BaLa2CoO5 (space group Immm) by r2SCAN+U -> electron mass (along c) 0.63 m_e, electron mass (along b) 0.98 m_e, electron mass (along a) 1.6 m_e
orthorhombic SiO$_2$ (space group Cmcm) by r2SCAN shifted to the HSE06 gap -> refractive index at long wavelengths 1.39, electronic permittivity 1.93, refractive index at 589 nm 1.40, birefringence at long wavelengths 0.001, birefringence at 589 nm 0.001, Abbe number 87 [measured: SiO2 (amorphous): electronic permittivity 2.15 (high-frequency dielectric constant); SiO2 (amorphous, fused quartz): refractive index 1.47 (approximate); SiO2 (phase not stated): size of the birefringence 0.009]
monoclinic URb$_2$O$_2$Se$_2$ (space group C2/m) by r2SCAN shifted to the HSE06 gap + spin-orbit coupling -> refractive index at long wavelengths 2.14, electronic permittivity 4.59, refractive index at 589 nm 2.54, birefringence at long wavelengths 0.436, birefringence at 589 nm 1.036, onset of direct absorption at 1 per μm 2.09 eV
C15H11NO2S6 (space group P-1) by r2SCAN+rVV10 -> electron density of states mass 9.1 m_e, effective density of conduction states at 300 K 6.9e+20 per cm³, distance to the next conduction band 0.00 eV, hole mass 6.3 m_e, hole density of states mass 6.2 m_e, effective density of valence states at 300 K 3.8e+20 per cm³
monoclinic Al$_4$Au$_2$Sc$_3$ (space group C2/m) by r2SCAN meta-GGA -> interband ε2 (3 eV) 12, interband ε2 (5 eV) 10
Rb2PoI6 (space group I4/m) by r2SCAN+rVV10 -> distance to the next valence band 0.01 eV
LaMg2Ni3 (space group P6/mmm) by r2SCAN meta-GGA -> plasma frequency 4.18 eV, rms Fermi velocity 5.51 ×10⁵ m/s, resistivity times mean free path 15.9 ×10⁻¹⁶ Ω m², lowest plasma frequency 3.49 eV, highest plasma frequency 5.29 eV, resistivity times mean free path along best axis 10.7 ×10⁻¹⁶ Ω m²
rhombohedral ZnRh$_4$Hf$_3$ (space group R-3m) by r2SCAN meta-GGA -> volume 16.3 Å³/atom
monoclinic Hg$_2$Ag$_2$I$_3$ (space group C2/m) by r2SCAN+rVV10 -> wavelength (dip in reflectance) 390 nm, reflectance (dip in reflectance) 20 %
rhombohedral Ga$_2$CaSb$_2$O$_7$ (space group R32) by r2SCAN shifted to the HSE06 gap -> refractive index at 589 nm (across c) 1.98, refractive index at 589 nm (along c) 1.86
ramsdellite MnO2 (space group Pnma) by r2SCAN+U -> elastic constant (C11) 294 GPa, elastic constant (C12) 115 GPa, elastic constant (C13) 139 GPa, elastic constant (C22) 438 GPa, elastic constant (C23) 71.4 GPa, elastic constant (C33) 138 GPa
monoclinic Pu$_2$BaK$_3$O$_9$ (space group Cm) by r2SCAN meta-GGA -> hole mass (at 2° from a) 7.0 m_e, hole mass (along b) 7.3 m_e
tetragonal GaRb$_4$Br$_5$ (space group I4) by r2SCAN+rVV10 -> electron effective mass 0.71 m_e
hexagonal Zr$_4$C$_2$SbP (space group P-6m2) by r2SCAN meta-GGA -> band centre from the Fermi level (filled shells, Sb 5p) -3.49 eV, electrons per atom (filled shells, P 3p) 3.8, band centre from the Fermi level (filled shells, P 3p) -3.01 eV
Ba8CuGa2 (space group C2/m) by r2SCAN meta-GGA -> nearest neighbours (Ba–Ga) 3.39 Å, nearest neighbours (Ba–Cu) 3.46 Å
SrPtAuBi2 (space group P21/m) by r2SCAN+rVV10 -> nearest neighbours (Au–Bi) 2.76 Å, nearest neighbours (Pt–Bi) 2.78 Å, nearest neighbours (Sr–Pt) 3.17 Å
ScRuAl3 (space group Pm-3m), 99Ru Mössbauer spectrum by r2SCAN meta-GGA -> isomer shift against Ru metal (Ru) -0.23 mm/s, quadrupole coupling (Ru) 0.11 mm/s, field gradient Vzz (Ru) 1.40 ×10²¹ V/m², field gradient's asymmetry (Ru) 0.00
Zn2InRuO6 (space group C2/c) by r2SCAN shifted to the HSE06 gap -> computed onset above band gap 0.05 eV, onset of direct absorption at 10 per μm 2.85 eV, direct absorption at 589 nm 0.00 per μm, efficiency of an ideal solar cell 0.5 μm thick by direct absorption 13.1 %
hexagonal CuHfGe (space group P6$_3$/mmc) by r2SCAN meta-GGA -> states at the Fermi level per eV per atom of its element (Hf 5d) 0.64, states at the Fermi level per eV per atom of its element (Cu 3d) 0.076, states at the Fermi level per eV per atom of its element (Ge 4s) 0.007, states at the Fermi level per eV per atom of its element (Ge 4p) 0.12
tetragonal ordered YMg$_{0.75}$Zn$_{0.25}$ (space group P4/mmm) by r2SCAN meta-GGA -> mean interband ε2 from 800 to 2500 nm 25
triclinic V$_2$NbO$_6$ (space group P1) by r2SCAN+U -> electrons per atom (filled shells, Nb 4d) 2.5, band centre from the valence band top (filled shells, Nb 4d) -5.36 eV, electrons per atom (filled shells, V 3d) 3.0, band centre from the valence band top (filled shells, V 3d) -3.09 eV, electrons per atom (filled shells, O 2p) 4.9, band centre from the valence band top (filled shells, O 2p) -4.30 eV
monoclinic NpPbBO$_6$ (space group C2) by r2SCAN meta-GGA -> hole mass (at 12° from the normal to the ab plane) 0.59 m_e, hole mass (at 12° from a) 1.0 m_e, hole mass (along b) 5.3 m_e
YMgAgZn (space group F-43m) by r2SCAN meta-GGA -> reflectance (450 nm) 42 %, reflectance (550 nm) 33 %, reflectance (633 nm) 52 %, reflectance (650 nm) 56 %
tetragonal Pt$_2$Zr$_2$Ca (space group I4/mmm) by r2SCAN meta-GGA -> nearest neighbours (Pt–Pt) 2.61 Å, nearest neighbours (Zr–Pt) 2.69 Å, nearest neighbours (Ca–Zr) 3.54 Å
monoclinic VCl$_2$F (space group C2/m) by r2SCAN+U+rVV10 -> electron mass (along b) 5.5 m_e, electron mass (at 14° from c) 7.0 m_e, electron mass (at 14° from the normal to the bc plane) 48 m_e
monoclinic CuAs$_2$ (space group P2$_1$/c) by r2SCAN + spin-orbit coupling -> valence spin splitting 0.00 meV, valence spin splitting coefficient α 0.00 eV Å, conduction spin splitting 0.00 meV, conduction spin splitting coefficient α 0.00 eV Å
orthorhombic Sn$_3$CoMn$_2$ (space group Cmmm) by r2SCAN meta-GGA -> sizes of spin moments (with spin-orbit coupling, Mn) 3.46 μB, sizes of spin moments (with spin-orbit coupling, Co) 1.66 μB, net spin moment (with spin-orbit coupling) 8.02 μB per formula unit
CaPdGa2Si (space group Cmcm) by r2SCAN meta-GGA -> absorption of a small sphere in water (400 to 700 nm) 15 μm²/μm³, absorption of a small sphere in water (700 to 1350 nm) 5.7 μm²/μm³
monoclinic Ba$_5$Zn$_2$B$_4$O$_{12}$F$_2$ (space group C2/c) by r2SCAN shifted to the HSE06 gap -> onset of direct absorption at 1 per μm 6.17 eV, computed onset above band gap 0.68 eV, onset of direct absorption at 10 per μm 7.09 eV, direct absorption at 589 nm 0.00 per μm, efficiency of an ideal solar cell 0.5 μm thick by direct absorption 0.0 %
orthorhombic GaLiNa$_2$As$_2$ (space group Cmce) by HSE06 hybrid DFT -> computed least direct gap 1.50 eV, computed band gap with spin-orbit coupling 1.44 eV
monoclinic SnAu$_2$Sr$_2$ (space group C2/c) by r2SCAN meta-GGA -> unscreened plasma energy of free electrons 2.57 eV, least unscreened plasma energy over polarisations 1.78 eV, lowest plasmon 9.73 eV, plasmonic quality −ε1/ε2 at 633 nm 0.47, sunlight absorbed by an opaque piece 40 %, daylight through a 10 nm film 35 %
monoclinic Pd$_3$NiTi (space group C2/m) by r2SCAN meta-GGA -> quadrupole coupling size (Ni) 12.2 MHz, highest NQR line (Ni) 6.34 MHz